First-principles data

ZrTi₂Ni₃PdAs₄ [Pm, no. 6] by r2SCAN => bulk modulus 145 GPa
CuAu6Sn [P4/mmm] by r2SCAN => bulk modulus 130 GPa
Ti₅SbP₂ [I4/mcm, no. 140] by r2SCAN => bulk modulus 145 GPa
V₅GeSi₂ [I4/mcm, no. 140] by r2SCAN => bulk modulus 197 GPa
Cr₄AlGeC₂ [P6̄m2, no. 187] by r2SCAN => bulk modulus 164 GPa
Pb2InBr5 [P21/c] by r2SCAN+rVV10 => bulk modulus 26 GPa
orthorhombic neodymium(III) sulfide by r2SCAN => bulk modulus 80 GPa
PdTiTeO₆ [P3̄1c, no. 163] by r2SCAN => bulk modulus 140 GPa
Nd₂OSeF₂ [P6₃/m, no. 176] by r2SCAN => bulk modulus 90 GPa
Zr5MnSb2 [I4/mcm] by r2SCAN => bulk modulus 112 GPa
Mg3Au2In [P4/mmm] by r2SCAN => bulk modulus 66 GPa
Pt₃TeS₈ [R3̄m, no. 166] by r2SCAN+rVV10 => bulk modulus 40 GPa
Pt₂AgIn [P4/mmm, no. 123] by r2SCAN => bulk modulus 174 GPa
LiC2HO4·H2O [P1] by r2SCAN => bulk modulus 34 GPa
Ca₂MgAu [P4/mmm, no. 123] by r2SCAN => bulk modulus 34 GPa
K₂Co(SeO₄)₂·2H₂O [P1̄, no. 2] by r2SCAN+U => bulk modulus 34 GPa